Simulation summary

r2SCAN+rVV10 run on triclinic C13H11BrO5 (space group P-1) finished: ΔHf = -0.3 eV per atom
DFT (r2SCAN) run on LaNb8O14 (space group Pbam) (remark: metallic, and in good metals electrons carry most of the heat) finished: Pugh's ratio B/G = 1.91, speed of longitudinal sound waves = 7.26 km s⁻¹, S-wave velocity VS = 4.03 km s⁻¹, mean sound velocity vm = 4.49 km s⁻¹, Debye temperature = 580 K, κL,min = 1.6 W m-1 K-1
DFT (r2SCAN) run on Y4IrGa12 (space group Im-3m) finished: second-order elastic constant C11 = 172 GPa, second-order elastic constant C12 = 50.3 GPa, second-order elastic constant C44 = 59.7 GPa
DFT (r2SCAN) run on orthorhombic MoPd2Pt3 (space group Cmmm) finished: average volume per atom = 15 Å3/atom
DFT (r2SCAN) run on monoclinic strontium thiocyanate (space group C2/c) finished: Pugh's ratio B/G = 1.76, speed of longitudinal sound waves = 4.34 km s⁻¹, S-wave velocity VS = 2.47 km s⁻¹, mean sound velocity vm = 2.75 km s⁻¹, Debye temperature = 305 K, κL,min = 0.72 W m-1 K-1
r2SCAN+rVV10 run on triclinic C28H24N2O4S2 (space group P-1) finished: size of the S NMR quadrupolar coupling CQ = 7.84 MHz, max. NQR freq. (S) = 3.95 MHz
r2SCAN+rVV10 run on CdGaCl5 (space group C2/c) finished: n(Cd 4d) per atom summed over filled states = 10, mean energy of the filled cadmium 4d states measured from the valence band edge = -6.68 eV, n(Ga 4s) per atom summed over filled states = 0.8, mean energy of the filled gallium 4s states measured from the valence band edge = -8.13 eV, n(Ga 4p) per atom summed over filled states = 1.5, n(Cl 3p) per atom summed over filled states = 5.5
r2SCAN+U run on MnCr2SnO6 (space group R3) finished: second-order elastic constant C15 = 0.3 GPa